Rb₃NaW₂O₈ in P3̄m1
functional: DFT (r2SCAN)
hydrogenic donor ionization energy E_D: 224.54 meV
donor Bohr radius: 4.8 angstrom
static permittivity ε_s in the screened Coulomb potential of a point charge: 8.2